First-principles data

Task: estimate the LAK + Landauer transport result for the tin-containing Σ = 7 (321)[-111] symmetrical tilt boundary in body-centred cubic Mo (substituting for Mo, 1.08 solute atoms per nm²) (remark: the same calculation in r2SCAN missed its lab check on pure metals' clean boundaries; may not be converged).
Answer: excess specific resistance relative to the clean boundary 0.068 fΩ m², areal resistance 0.870 fΩ m², average probability of electron reflection 49.9 % and Landauer–Büttiker conductance per unit area 0.5738 ×10¹⁵ S/m²

Task: estimate the optB88-vdW//rev-vdW-DF2 result for the reaction HCHO* → CH2* + O* on Ru(0001) precovered with 1.3 hfac per nm² (1.59 nm² cell, hfac: hexafluoroacetylacetonate) (remark: the same calculation in rev-vdW-DF2 missed its lab check on clean surfaces' barriers; the clean surface's cell may differ in width).
Answer: TS energy shift, covered minus clean surface, gas-referenced 0.05 eV

Task: estimate the HSE06 ΔSCF on r²SCAN+rVV10 geometries result for a Si atom (in a molecule with no bond to the surface; bonded to 3 O and C) of intact adsorbed SiPh(OMe)3 on (0001) face of beta-Si3N4 bearing 6.0 NH2 and 6.0 NH species per square nanometre (coverage 0.67 per nm²) (remark: not checked against measurements).
Answer: ΔEb Si 2p3/2 relative to Si bonded to 3 O and C in phenyltrimethoxysilane vapor -0.53 eV

Q: What does r²SCAN on r²SCAN+rVV10 geometries give for a surface Ga atom (bonded to 3 O, and to N of the adsorbate; 1.0 Å below the adsorbate-free surface's top heavy atom) beside the adsorbed product of the step O-H* + Ta(NtBu)(NEt2)3 → O-Ta(NtBu)(NEt2)2* + HNEt2 on amorphous InGaZnO4 surface with OH at an areal density of 6.9 nm⁻² (coverage 0.86 per nm²) (remark: one small patch, and a learned potential made the glass; the surface is metastable, as it has a lower form; the product may have lower forms)?
A: The ground-state partial charge on Ga from Bader analysis is 1.83 e and the final-state Bader charge of Ga, including the core-hole charge is 2.19 e.